Calculated properties

| formula | space group | case | functional | calculated energy band gap [eV] |
|---|---|---|---|---|
| orthorhombic radium strontium selenide (Ra3SrSe4) | Cmmm | in the unit cell of Ra3SrS4 | HSE06 | 2.74 |